Q: What does HSE06 on r2SCAN geometries give for an O atom (bonded to 1 In, 1 Ga and 1 Zn at 1.82 to 2.12 Å) in glassy InGaZnO$_4$ (sample 8, generated by quenching, no defect introduced) (remark: such values missed their lab check; a learned potential made the glass)?
A: The C_Q (e²qQ/h) of ¹⁷O is 4.76 MHz.